Calculated properties

We ran r²SCAN+U on BaMnO₈S₂(011̄2) (P321) and found that its surface energy per unit area is 0.51 J/m2.

When O₃₂SbSr₁₆Zr₇ (P1̄) is calculated with r²SCAN0, the net spin moment is 0.02 μB per atom.

When KPt₇Y (R3̄m) is calculated with DFT (r2SCAN), the E_form is -0.56 eV atom⁻¹.

We ran DD-RSH-CAM with spin-orbit coupling on Cu3PS4 (I-42m) and found that its computed band gap is 2.46 eV.

When Ge₇HfSe₇Y₁₃(31̄2̄4) (R3) is calculated with DFT (r2SCAN) (remark: on the first side of (3−1−24), next to Ge and Hf), the dissociation barrier of adsorbed H₂ (r2SCAN) is 0.27 eV, the ETS for H₂ dissociation in r2SCAN is -0.08 eV and the H₂ dissociated-state energy with the fragments next to each other (r2SCAN meta-GGA) is -0.15 eV.

When CoGdNaO₆W (P2₁) is calculated with hybrid DFT (HSE06), the volume per atom is 11.7 Å³ per atom.

We ran hybrid DFT (HSE06) on Cl₄MgNa₂ (Imma) and found that its computed smallest direct gap is 6.28 eV.

We ran r²SCAN+rVV10 on ordered As₂Se₁.₅S₁.₅(101) (Cm) and found that its surface energy per unit area is 0.24 J/m2.

We ran r²SCAN+U on GaO₈Ti₃ (P1̄) (remark: the magnetic order is undecided) and found that its site magnetic moment (max.) is 0.66 μB, its μ0M is 0.08 T and its E(lowest non-FM order) − E(FM) is 0.0 meV per magnetic atom.

When CaNi8Zn4 (I4/mmm) is calculated with DFT (r2SCAN), the bulk modulus B0 is 146 GPa.

We ran DFT (r2SCAN) on AgGe₄Lu₇O₂₀(1̄11) (P1̄) (remark: perhaps lowered by a distortion) and found that its surface energy per unit area is 1.06 J/m2.

When Be at the Al position in Al₅GaIn₅S₁₇ScTe (P1) is calculated with r²SCAN, against HSE06's band edges, the EA − EV of the dopant is 0.67 eV and the depth of the deepest CTL from the closest band edge is 0.67 eV.

We ran DFT (r2SCAN) on AsPd₃₈Zn₆ (Amm2) (remark: the magnetic order is undecided) and found that its site magnetic moment (max.) is 0.40 μB, its μ0M is 0.10 T and its unsigned degree of spin polarisation at EF is 35 %.

We ran DFT (r2SCAN) on Ba2MgO2Cl2 (I4/mmm) and found that its volumetric mass density is 4.67 g/cm3 and its crystal binding energy relative to isolated atoms is 4.90 eV atom⁻¹.

We ran r²SCAN+rVV10 on BaO₄Ra (Pnma) and found that its volumetric mass density is 6.89 g/cm3, its formation energy ΔEcp relative to the most competing phases is 17 meV/atom and its crystal binding energy relative to isolated atoms is 4.61 eV atom⁻¹.

When MgNiO₁₀SnTi₃ (P2/m) is calculated with hybrid DFT (HSE06), the site magnetic moment (max.) is 1.70 μB, the μ0M is 0.00 T and the E(lowest non-FM order) − E(FM) is -2 meV per magnetic atom.